Relaxed structures from a DFT study of Zn(C2H5)(acac) adsorbed on Pt(111)

They can include metastable forms and reference structures, such as a clean host or a free molecule. Learned potentials proposed many of the starting structures, and made any amorphous part.

A slab (C7H12O2Pt100Zn), relaxed in rev-vdW-DF2 with the first 50 atoms held:
122
Lattice="13.9799 0 0 -6.99 12.107 0 0 0 25" pbc="T T F"
Pt 0 0 6
Pt 2.796 0 6
Pt 5.592 0 6
Pt 8.388 0 6
Pt 11.184 0 6
Pt -1.398 2.421 6
Pt 1.398 2.421 6
Pt 4.194 2.421 6
Pt 6.99 2.421 6
Pt 9.786 2.421 6
Pt -2.796 4.843 6
Pt 0 4.843 6
Pt 2.796 4.843 6
Pt 5.592 4.843 6
Pt 8.388 4.843 6
Pt -4.194 7.264 6
Pt -1.398 7.264 6
Pt 1.398 7.264 6
Pt 4.194 7.264 6
Pt 6.99 7.264 6
Pt -5.592 9.686 6
Pt -2.796 9.686 6
Pt 0 9.686 6
Pt 2.796 9.686 6
Pt 5.592 9.686 6
Pt 0 1.614 8.283
Pt 2.796 1.614 8.283
Pt 5.592 1.614 8.283
Pt 8.388 1.614 8.283
Pt 11.184 1.614 8.283
Pt -1.398 4.036 8.283
Pt 1.398 4.036 8.283
Pt 4.194 4.036 8.283
Pt 6.99 4.036 8.283
Pt 9.786 4.036 8.283
Pt -2.796 6.457 8.283
Pt 0 6.457 8.283
Pt 2.796 6.457 8.283
Pt 5.592 6.457 8.283
Pt 8.388 6.457 8.283
Pt -4.194 8.878 8.283
Pt -1.398 8.878 8.283
Pt 1.398 8.878 8.283
Pt 4.194 8.878 8.283
Pt 6.99 8.878 8.283
Pt -5.592 11.3 8.283
Pt -2.796 11.3 8.283
Pt 0 11.3 8.283
Pt 2.796 11.3 8.283
Pt 5.592 11.3 8.283
Pt 1.404 0.798 10.525
Pt 6.995 0.804 10.542
Pt 9.793 0.805 10.541
Pt 12.589 0.809 10.534
Pt 8.382 3.225 10.537
Pt 11.187 3.232 10.534
Pt 6.995 5.642 10.535
Pt 9.796 5.647 10.535
Pt 4.203 5.65 10.525
Pt -2.788 8.065 10.536
Pt -0.001 8.067 10.534
Pt 2.799 8.065 10.534
Pt 5.605 8.067 10.539
Pt 8.402 8.064 10.54
Pt -4.184 10.493 10.537
Pt -1.397 10.499 10.537
Pt 1.405 10.489 10.541
Pt 4.205 10.487 10.539
Pt 7 10.484 10.538
Pt 4.201 0.827 10.589
Pt 0.016 3.249 10.578
Pt 2.836 3.206 10.594
Pt 5.574 3.21 10.595
Pt -1.372 5.636 10.584
Pt 1.389 5.626 10.579
Pt 1.395 2.35 12.787
Pt 7.016 2.417 12.835
Pt 9.798 2.412 12.833
Pt 12.571 2.395 12.813
Pt 8.402 4.839 12.835
Pt 11.17 4.837 12.832
Pt 2.857 4.881 12.793
Pt 5.632 4.854 12.824
Pt -4.18 7.257 12.842
Pt -1.399 7.281 12.832
Pt 1.418 7.288 12.814
Pt 4.221 7.277 12.826
Pt 7.014 7.266 12.836
Pt -5.58 9.667 12.836
Pt -2.784 9.678 12.835
Pt 0.016 9.681 12.832
Pt 2.814 9.69 12.834
Pt 5.607 9.678 12.838
Pt -4.18 12.07 12.83
Pt -1.379 12.09 12.832
Pt 1.411 12.102 12.838
Pt 4.2 12.091 12.834
Pt 6.993 12.079 12.825
Pt -0.006 4.85 13.063
Pt 4.229 2.397 13.198
Zn 2.292 3.51 14.837
C -0.189 4.965 15.247
H 5.025 1.133 15.31
C 4.515 2.109 15.267
H -1.128 5.518 15.373
H 6.338 3.26 15.552
H 11.527 3.537 15.647
H -0.037 7.636 15.647
H 3.543 1.92 15.775
C -0.3 3.583 15.771
C 0.965 5.73 15.775
O 0.697 2.829 15.921
H 4.87 4.192 15.896
O 2.107 5.224 15.931
C 5.322 3.191 15.968
H 12.293 2.017 16.243
C -1.639 3.112 16.252
C 0.725 7.129 16.256
H 1.661 7.701 16.253
H 5.408 2.938 17.042
H -1.771 3.463 17.292
H 0.348 7.074 17.293

A slab (C7H12O2Pt100Zn), relaxed in rev-vdW-DF2 with the first 50 atoms held:
122
Lattice="13.9799 0 0 -6.99 12.107 0 0 0 25" pbc="T T F"
Pt 0 0 6
Pt 2.796 0 6
Pt 5.592 0 6
Pt 8.388 0 6
Pt 11.184 0 6
Pt -1.398 2.421 6
Pt 1.398 2.421 6
Pt 4.194 2.421 6
Pt 6.99 2.421 6
Pt 9.786 2.421 6
Pt -2.796 4.843 6
Pt 0 4.843 6
Pt 2.796 4.843 6
Pt 5.592 4.843 6
Pt 8.388 4.843 6
Pt -4.194 7.264 6
Pt -1.398 7.264 6
Pt 1.398 7.264 6
Pt 4.194 7.264 6
Pt 6.99 7.264 6
Pt -5.592 9.686 6
Pt -2.796 9.686 6
Pt 0 9.686 6
Pt 2.796 9.686 6
Pt 5.592 9.686 6
Pt 0 1.614 8.283
Pt 2.796 1.614 8.283
Pt 5.592 1.614 8.283
Pt 8.388 1.614 8.283
Pt 11.184 1.614 8.283
Pt -1.398 4.036 8.283
Pt 1.398 4.036 8.283
Pt 4.194 4.036 8.283
Pt 6.99 4.036 8.283
Pt 9.786 4.036 8.283
Pt -2.796 6.457 8.283
Pt 0 6.457 8.283
Pt 2.796 6.457 8.283
Pt 5.592 6.457 8.283
Pt 8.388 6.457 8.283
Pt -4.194 8.878 8.283
Pt -1.398 8.878 8.283
Pt 1.398 8.878 8.283
Pt 4.194 8.878 8.283
Pt 6.99 8.878 8.283
Pt -5.592 11.3 8.283
Pt -2.796 11.3 8.283
Pt 0 11.3 8.283
Pt 2.796 11.3 8.283
Pt 5.592 11.3 8.283
Pt 1.385 0.804 10.53
Pt 4.184 0.808 10.529
Pt 6.999 0.811 10.531
Pt 9.784 0.789 10.537
Pt 12.578 0.789 10.537
Pt -0.014 3.231 10.532
Pt 2.789 3.228 10.537
Pt 5.597 3.231 10.537
Pt 8.397 3.227 10.536
Pt 11.186 3.224 10.53
Pt 1.395 5.648 10.535
Pt 4.198 5.649 10.539
Pt 6.998 5.662 10.534
Pt 9.787 5.654 10.524
Pt 2.796 8.073 10.534
Pt 5.596 8.08 10.539
Pt -1.387 10.496 10.535
Pt 4.186 10.485 10.536
Pt -1.399 5.682 10.583
Pt -2.777 8.075 10.602
Pt -0.005 8.078 10.574
Pt 8.389 8.115 10.59
Pt -4.19 10.473 10.605
Pt 1.367 10.472 10.584
Pt 7.018 10.483 10.595
Pt 13.957 0.015 12.837
Pt 2.765 0.085 12.828
Pt 5.603 0.087 12.803
Pt 1.384 2.433 12.832
Pt 6.998 2.433 12.834
Pt 9.784 2.399 12.833
Pt 12.567 2.409 12.834
Pt 4.193 2.46 12.834
Pt 0.014 4.799 12.838
Pt 2.803 4.839 12.838
Pt 5.592 4.844 12.834
Pt 8.377 4.814 12.829
Pt 11.172 4.797 12.823
Pt 1.441 7.242 12.809
Pt 9.741 7.183 12.792
Pt 4.195 7.265 12.832
Pt 6.963 7.251 12.829
Pt 5.56 9.689 12.835
Pt -2.796 9.842 12.819
Pt 1.389 12.101 12.84
Pt 4.178 12.096 12.842
Pt 2.772 9.683 12.85
Pt -1.354 7.186 12.979
Pt -0.037 9.675 13
Pt 8.336 9.706 13.18
Zn -3.849 8.572 14.802
O -2.18 9.842 14.945
C -0.891 7.78 14.989
C -0.93 9.288 14.969
H 0.134 7.422 15.162
C 8.096 10.043 15.258
H -6.29 11.067 15.281
H 6.163 9.098 15.556
H -0.545 5.265 15.77
C -1.835 6.996 15.799
H -4.906 10.157 15.788
H -0.024 11.073 15.788
H 7.521 8.021 15.92
H 1.008 9.614 15.905
C 7.179 9.066 15.978
C -0.023 9.99 15.966
O -3.018 7.346 16.093
C -1.337 5.71 16.39
H -2.166 5.002 16.512
H 7.115 9.344 17.046
H -0.414 9.802 16.984
H -0.915 5.927 17.386

A slab (C7H12O2Pt100Zn), relaxed in rev-vdW-DF2 with the first 50 atoms held:
122
Lattice="13.9799 0 0 -6.99 12.107 0 0 0 25" pbc="T T F"
Pt 0 0 6
Pt 2.796 0 6
Pt 5.592 0 6
Pt 8.388 0 6
Pt 11.184 0 6
Pt -1.398 2.421 6
Pt 1.398 2.421 6
Pt 4.194 2.421 6
Pt 6.99 2.421 6
Pt 9.786 2.421 6
Pt -2.796 4.843 6
Pt 0 4.843 6
Pt 2.796 4.843 6
Pt 5.592 4.843 6
Pt 8.388 4.843 6
Pt -4.194 7.264 6
Pt -1.398 7.264 6
Pt 1.398 7.264 6
Pt 4.194 7.264 6
Pt 6.99 7.264 6
Pt -5.592 9.686 6
Pt -2.796 9.686 6
Pt 0 9.686 6
Pt 2.796 9.686 6
Pt 5.592 9.686 6
Pt 0 1.614 8.283
Pt 2.796 1.614 8.283
Pt 5.592 1.614 8.283
Pt 8.388 1.614 8.283
Pt 11.184 1.614 8.283
Pt -1.398 4.036 8.283
Pt 1.398 4.036 8.283
Pt 4.194 4.036 8.283
Pt 6.99 4.036 8.283
Pt 9.786 4.036 8.283
Pt -2.796 6.457 8.283
Pt 0 6.457 8.283
Pt 2.796 6.457 8.283
Pt 5.592 6.457 8.283
Pt 8.388 6.457 8.283
Pt -4.194 8.878 8.283
Pt -1.398 8.878 8.283
Pt 1.398 8.878 8.283
Pt 4.194 8.878 8.283
Pt 6.99 8.878 8.283
Pt -5.592 11.3 8.283
Pt -2.796 11.3 8.283
Pt 0 11.3 8.283
Pt 2.796 11.3 8.283
Pt 5.592 11.3 8.283
Pt 9.812 0.8 10.539
Pt 5.597 3.218 10.531
Pt 8.4 3.216 10.539
Pt 11.199 3.218 10.53
Pt -1.388 5.639 10.536
Pt 1.411 5.646 10.541
Pt 4.207 5.64 10.536
Pt 7 5.64 10.538
Pt 9.793 5.634 10.538
Pt -2.782 8.054 10.531
Pt 0.014 8.066 10.539
Pt 2.813 8.067 10.542
Pt 5.61 8.076 10.539
Pt 8.4 8.06 10.527
Pt -4.175 10.485 10.54
Pt 1.417 10.49 10.542
Pt 4.214 10.493 10.546
Pt 1.401 0.811 10.555
Pt 4.19 0.789 10.585
Pt 6.996 0.8 10.551
Pt 12.617 0.795 10.576
Pt 0.017 3.223 10.562
Pt 2.783 3.209 10.586
Pt -1.377 10.494 10.557
Pt 7.009 10.514 10.573
Pt 7.029 2.424 12.837
Pt 9.807 2.409 12.837
Pt 12.565 2.428 12.817
Pt 4.245 2.451 12.842
Pt -2.782 4.836 12.838
Pt 5.622 4.841 12.836
Pt 8.41 4.83 12.837
Pt 0.008 4.864 12.837
Pt 2.833 4.867 12.83
Pt -4.169 7.23 12.834
Pt -1.365 7.246 12.837
Pt 7.009 7.243 12.833
Pt 1.433 7.261 12.84
Pt 4.225 7.263 12.834
Pt -2.748 9.621 12.819
Pt 8.405 9.614 12.808
Pt 0.05 9.663 12.838
Pt 2.837 9.68 12.839
Pt 5.622 9.678 12.841
Pt -4.164 12.042 12.83
Pt 1.45 12.096 12.836
Pt 1.402 2.466 12.948
Pt -1.322 12.086 12.89
Pt 4.237 12.098 12.853
Pt -6.926 12.104 13.003
O -4.731 11.912 14.879
C 1.034 0.378 14.966
Zn 4.287 0.842 14.977
C 1.016 1.883 14.96
H 0.013 2.265 15.197
H -2.258 9.854 15.442
H -0.451 11.672 15.607
C 2.042 2.659 15.692
H 0.769 4.416 15.707
H 7.11 10.719 15.812
O 3.214 2.277 15.93
H 13.104 0.093 15.969
C 7.137 11.802 15.991
C -1.445 11.785 16.057
C 1.612 3.982 16.264
H 2.459 4.68 16.276
C -2.109 10.454 16.36
H -3.094 10.569 16.835
H 5.64 0.337 16.938
H -1.475 9.848 17.033
H -6.412 11.98 16.994
H 1.291 3.814 17.307

A slab (C7H12O2Pt100Zn), relaxed in rev-vdW-DF2 with the first 50 atoms held:
122
Lattice="13.9799 0 0 -6.99 12.107 0 0 0 25" pbc="T T F"
Pt 0 0 6
Pt 2.796 0 6
Pt 5.592 0 6
Pt 8.388 0 6
Pt 11.184 0 6
Pt -1.398 2.421 6
Pt 1.398 2.421 6
Pt 4.194 2.421 6
Pt 6.99 2.421 6
Pt 9.786 2.421 6
Pt -2.796 4.843 6
Pt 0 4.843 6
Pt 2.796 4.843 6
Pt 5.592 4.843 6
Pt 8.388 4.843 6
Pt -4.194 7.264 6
Pt -1.398 7.264 6
Pt 1.398 7.264 6
Pt 4.194 7.264 6
Pt 6.99 7.264 6
Pt -5.592 9.686 6
Pt -2.796 9.686 6
Pt 0 9.686 6
Pt 2.796 9.686 6
Pt 5.592 9.686 6
Pt 0 1.614 8.283
Pt 2.796 1.614 8.283
Pt 5.592 1.614 8.283
Pt 8.388 1.614 8.283
Pt 11.184 1.614 8.283
Pt -1.398 4.036 8.283
Pt 1.398 4.036 8.283
Pt 4.194 4.036 8.283
Pt 6.99 4.036 8.283
Pt 9.786 4.036 8.283
Pt -2.796 6.457 8.283
Pt 0 6.457 8.283
Pt 2.796 6.457 8.283
Pt 5.592 6.457 8.283
Pt 8.388 6.457 8.283
Pt -4.194 8.878 8.283
Pt -1.398 8.878 8.283
Pt 1.398 8.878 8.283
Pt 4.194 8.878 8.283
Pt 6.99 8.878 8.283
Pt -5.592 11.3 8.283
Pt -2.796 11.3 8.283
Pt 0 11.3 8.283
Pt 2.796 11.3 8.283
Pt 5.592 11.3 8.283
Pt 1.409 0.8 10.536
Pt 4.203 0.788 10.535
Pt 6.998 0.797 10.535
Pt 9.791 0.805 10.538
Pt 12.589 0.8 10.535
Pt 0.015 3.235 10.537
Pt 2.807 3.214 10.524
Pt 5.606 3.216 10.528
Pt 8.394 3.234 10.536
Pt 11.195 3.227 10.54
Pt 4.209 5.637 10.529
Pt -1.382 5.652 10.544
Pt 9.796 5.651 10.54
Pt -2.784 8.061 10.536
Pt -4.189 10.474 10.537
Pt -1.387 10.48 10.528
Pt 7 10.488 10.52
Pt 1.412 5.674 10.573
Pt 7.006 5.674 10.595
Pt 5.611 8.039 10.629
Pt 0.032 8.062 10.573
Pt 2.808 8.075 10.556
Pt 8.37 8.057 10.592
Pt 1.418 10.485 10.565
Pt 4.179 10.469 10.583
Pt 0.034 0.018 12.828
Pt 8.389 0.024 12.839
Pt 11.204 0.044 12.831
Pt -1.374 2.43 12.833
Pt 1.411 2.404 12.833
Pt 4.212 2.379 12.833
Pt 7.015 2.402 12.835
Pt 9.812 2.422 12.837
Pt -2.767 4.843 12.836
Pt 0.02 4.836 12.84
Pt 2.8 4.758 12.809
Pt 5.628 4.766 12.813
Pt 8.424 4.819 12.832
Pt 4.191 7.149 12.811
Pt -4.152 7.259 12.832
Pt -1.36 7.257 12.849
Pt -5.559 9.693 12.832
Pt -2.78 9.673 12.834
Pt -0.023 9.694 12.813
Pt 5.641 9.767 12.797
Pt -4.171 12.097 12.834
Pt -1.386 12.098 12.839
Pt 1.454 7.258 13.006
Pt 2.794 9.737 12.977
Pt 7.049 7.237 13.186
Zn 5.253 8.386 14.812
O 3.599 7.1 14.965
C 2.347 7.649 14.983
C 2.298 9.158 14.985
H 1.268 9.509 15.148
C 7.396 7.083 15.273
H 8.496 7.123 15.32
H 7.309 4.926 15.519
H 5.755 5.723 15.834
H 1.444 5.865 15.804
H 7.094 8.003 15.831
C 3.227 9.954 15.804
H 1.933 11.678 15.752
C 6.846 5.831 15.94
H 0.408 7.322 15.915
C 1.439 6.949 15.98
O 4.411 9.614 16.103
C 2.71 11.234 16.39
H 3.533 11.943 16.538
H 7.077 5.863 17.021
H 1.827 7.14 16.998
H 2.261 11.009 17.373

A slab (C7H12O2Pt100Zn), relaxed in rev-vdW-DF2 with the first 50 atoms held:
122
Lattice="13.9799 0 0 -6.99 12.107 0 0 0 25" pbc="T T F"
Pt 0 0 6
Pt 2.796 0 6
Pt 5.592 0 6
Pt 8.388 0 6
Pt 11.184 0 6
Pt -1.398 2.421 6
Pt 1.398 2.421 6
Pt 4.194 2.421 6
Pt 6.99 2.421 6
Pt 9.786 2.421 6
Pt -2.796 4.843 6
Pt 0 4.843 6
Pt 2.796 4.843 6
Pt 5.592 4.843 6
Pt 8.388 4.843 6
Pt -4.194 7.264 6
Pt -1.398 7.264 6
Pt 1.398 7.264 6
Pt 4.194 7.264 6
Pt 6.99 7.264 6
Pt -5.592 9.686 6
Pt -2.796 9.686 6
Pt 0 9.686 6
Pt 2.796 9.686 6
Pt 5.592 9.686 6
Pt 0 1.614 8.283
Pt 2.796 1.614 8.283
Pt 5.592 1.614 8.283
Pt 8.388 1.614 8.283
Pt 11.184 1.614 8.283
Pt -1.398 4.036 8.283
Pt 1.398 4.036 8.283
Pt 4.194 4.036 8.283
Pt 6.99 4.036 8.283
Pt 9.786 4.036 8.283
Pt -2.796 6.457 8.283
Pt 0 6.457 8.283
Pt 2.796 6.457 8.283
Pt 5.592 6.457 8.283
Pt 8.388 6.457 8.283
Pt -4.194 8.878 8.283
Pt -1.398 8.878 8.283
Pt 1.398 8.878 8.283
Pt 4.194 8.878 8.283
Pt 6.99 8.878 8.283
Pt -5.592 11.3 8.283
Pt -2.796 11.3 8.283
Pt 0 11.3 8.283
Pt 2.796 11.3 8.283
Pt 5.592 11.3 8.283
Pt 1.4 0.809 10.525
Pt 6.997 0.804 10.541
Pt 9.792 0.805 10.541
Pt 12.589 0.816 10.536
Pt 8.388 3.228 10.536
Pt 11.188 3.231 10.54
Pt 4.191 5.648 10.526
Pt 6.997 5.646 10.532
Pt 9.803 5.645 10.539
Pt -2.783 8.06 10.538
Pt -0.001 8.068 10.538
Pt 2.793 8.062 10.534
Pt 5.601 8.066 10.537
Pt 8.403 8.063 10.538
Pt -4.187 10.488 10.531
Pt -1.398 10.494 10.536
Pt 1.405 10.489 10.541
Pt 4.205 10.488 10.538
Pt 6.999 10.487 10.537
Pt 4.202 0.827 10.584
Pt 2.819 3.216 10.591
Pt 5.579 3.213 10.584
Pt 0 3.26 10.575
Pt -1.374 5.636 10.596
Pt 1.366 5.63 10.582
Pt 1.358 2.358 12.782
Pt 7.032 2.414 12.833
Pt 9.799 2.416 12.834
Pt 12.567 2.404 12.832
Pt 8.399 4.843 12.834
Pt 11.181 4.839 12.838
Pt 2.832 4.909 12.789
Pt 5.624 4.861 12.811
Pt -4.18 7.258 12.842
Pt -1.393 7.27 12.839
Pt 1.407 7.29 12.825
Pt 4.217 7.284 12.827
Pt 7.011 7.266 12.834
Pt -5.582 9.667 12.834
Pt -2.788 9.678 12.835
Pt 0.013 9.68 12.833
Pt 2.812 9.691 12.833
Pt 5.605 9.679 12.836
Pt -4.192 12.071 12.81
Pt -1.369 12.077 12.833
Pt 1.413 12.1 12.841
Pt 4.199 12.093 12.833
Pt 6.985 12.078 12.826
Pt 4.236 2.399 13.063
Pt -0.014 4.849 13.198
Zn 1.895 3.741 14.822
C 4.394 2.308 15.249
H -1.526 4.971 15.293
C -0.425 4.968 15.266
H 5.34 1.769 15.386
H 6.633 3.777 15.644
H -0.261 7.116 15.562
H -2.722 11.74 15.642
C 3.245 1.529 15.764
C 4.481 3.693 15.768
H -0.146 4.017 15.769
O 2.096 2.022 15.91
O 3.472 4.431 15.919
H 1.246 6.254 15.918
C 0.149 6.184 15.978
C 3.495 0.132 16.246
C 5.812 4.187 16.249
H 5.84 5.283 16.24
H -4.424 11.657 16.235
H -0.125 6.136 17.048
H 3.864 0.189 17.286
H 5.951 3.839 17.289

A slab (C7H12O2Pt100Zn), relaxed in rev-vdW-DF2 with the first 50 atoms held:
122
Lattice="13.9799 0 0 -6.99 12.107 0 0 0 25" pbc="T T F"
Pt 0 0 6
Pt 2.796 0 6
Pt 5.592 0 6
Pt 8.388 0 6
Pt 11.184 0 6
Pt -1.398 2.421 6
Pt 1.398 2.421 6
Pt 4.194 2.421 6
Pt 6.99 2.421 6
Pt 9.786 2.421 6
Pt -2.796 4.843 6
Pt 0 4.843 6
Pt 2.796 4.843 6
Pt 5.592 4.843 6
Pt 8.388 4.843 6
Pt -4.194 7.264 6
Pt -1.398 7.264 6
Pt 1.398 7.264 6
Pt 4.194 7.264 6
Pt 6.99 7.264 6
Pt -5.592 9.686 6
Pt -2.796 9.686 6
Pt 0 9.686 6
Pt 2.796 9.686 6
Pt 5.592 9.686 6
Pt 0 1.614 8.283
Pt 2.796 1.614 8.283
Pt 5.592 1.614 8.283
Pt 8.388 1.614 8.283
Pt 11.184 1.614 8.283
Pt -1.398 4.036 8.283
Pt 1.398 4.036 8.283
Pt 4.194 4.036 8.283
Pt 6.99 4.036 8.283
Pt 9.786 4.036 8.283
Pt -2.796 6.457 8.283
Pt 0 6.457 8.283
Pt 2.796 6.457 8.283
Pt 5.592 6.457 8.283
Pt 8.388 6.457 8.283
Pt -4.194 8.878 8.283
Pt -1.398 8.878 8.283
Pt 1.398 8.878 8.283
Pt 4.194 8.878 8.283
Pt 6.99 8.878 8.283
Pt -5.592 11.3 8.283
Pt -2.796 11.3 8.283
Pt 0 11.3 8.283
Pt 2.796 11.3 8.283
Pt 5.592 11.3 8.283
Pt 1.409 0.801 10.539
Pt 4.204 0.798 10.539
Pt 7 0.807 10.537
Pt 9.787 0.813 10.537
Pt 12.589 0.803 10.541
Pt 0.007 3.226 10.541
Pt 2.803 3.23 10.534
Pt 5.598 3.219 10.525
Pt 11.189 3.226 10.542
Pt -1.404 5.646 10.537
Pt 1.401 5.654 10.534
Pt -2.791 8.063 10.535
Pt 0.01 8.068 10.535
Pt 8.397 8.072 10.525
Pt -4.181 10.489 10.539
Pt -1.384 10.486 10.54
Pt 1.406 10.487 10.536
Pt 4.193 10.488 10.535
Pt 6.992 10.486 10.534
Pt 8.395 3.248 10.589
Pt 7.03 5.627 10.594
Pt 9.768 5.631 10.595
Pt 4.21 5.67 10.578
Pt 5.583 8.047 10.579
Pt 2.822 8.057 10.584
Pt 0.017 0.004 12.834
Pt -1.386 2.416 12.838
Pt 1.404 2.406 12.834
Pt 4.197 2.393 12.825
Pt 7.004 2.384 12.83
Pt 9.805 2.404 12.832
Pt -2.771 4.839 12.835
Pt 0.012 4.833 12.833
Pt 2.784 4.816 12.813
Pt 5.588 4.771 12.787
Pt -4.154 7.275 12.825
Pt -1.384 7.26 12.835
Pt 1.385 7.258 12.832
Pt 7.052 7.303 12.793
Pt -5.566 9.698 12.826
Pt -2.772 9.688 12.836
Pt 0.014 9.678 12.842
Pt 2.796 9.701 12.832
Pt 5.612 9.709 12.815
Pt -4.18 12.1 12.838
Pt -1.386 12.088 12.836
Pt 1.41 12.099 12.835
Pt 4.21 12.102 12.832
Pt 4.188 7.27 13.062
Pt 8.423 4.819 13.198
Zn 6.486 5.931 14.835
C 4.005 7.38 15.245
H 9.209 3.548 15.309
C 8.709 4.529 15.269
H 3.065 7.932 15.37
H 10.547 5.656 15.553
H 1.742 5.946 15.641
H 4.155 10.053 15.646
H 7.738 4.35 15.781
C 3.896 5.998 15.769
C 5.157 8.147 15.776
O 4.893 5.246 15.921
H 9.091 6.608 15.892
O 6.3 7.643 15.931
C 9.53 5.601 15.968
H 2.512 4.43 16.245
C 2.557 5.526 16.25
C 4.914 9.545 16.258
H 5.85 10.117 16.261
H 9.612 5.351 17.042
H 2.421 5.88 17.287
H 4.531 9.489 17.293
